DFT results

HCOOH(a) → HCOO(a) + H(a) on Ru(0001) precovered with 1.3 hexafluoroacetylacetonato ligands/nm² (1.59 nm² cell, hfac: hexafluoroacetylacetonate) was studied in harmonic transition-state theory on RPBE//rev-vdW-DF2 (remark: any barrier to entering the layer is left out), where its log10 of the reactive sticking probability at 300 °C, assuming no blocking by the layer equals -4.8. Within harmonic transition-state theory on rev-vdW-DF2, SiH3CH3* dissociation into SiH2CH3* and H* on Si-terminated Mo3Si(110) with 17.0 preadsorbed O atoms per nm² (slab area 1.35 × 10⁻¹⁴ cm² per cell) (remark: this method missed its lab check on clean surfaces' barriers; the layer has a lower arrangement that the search missed; the surface itself rearranges; counts from the reactant's rearranged layer; the top may be too high, as its layer is in a higher form than the reactant's; the search may have missed a lower arrangement of the layer; may include a further rebuilding of the surface) is found to have a log10 of the reactive sticking probability at 300 °C, assuming no blocking by the layer of -6.9. Within harmonic transition-state theory on rev-vdW-DF2, the decomposition of *RhCl(CO)2 to *RhCl(CO) and *CO on CH3-modified Rh(111) (CH3 coverage 6.0 nm⁻²) (slab area 1.01 × 10⁻¹⁴ cm² per cell) (remark: this method missed its lab check on clean surfaces' barriers; the barrier may be too high, as the path starts above the reactants' lowest state; the layer rearranges into a higher form than its reference, and a lower one may exist; the search may have missed a lower arrangement of the layer; any barrier to entering the layer is left out; may be too fast, as any rise to the separated fragments isn't counted) is found to have a log10 of the reactive sticking probability at 300 °C, assuming no blocking by the layer of 0.0. HCOOH* → HCOO* + H* on Mo(321) already carrying 2.7 × 10¹⁴ CH2CHCH2/cm² (slab area 1.11 × 10⁻¹⁴ cm² per cell) was studied in harmonic transition-state theory on rev-vdW-DF2 (remark: this method missed its lab check on clean surfaces' barriers; any barrier to entering the layer is left out), where its log10 of the reactive sticking probability at 300 °C, assuming no blocking by the layer equals 0.0.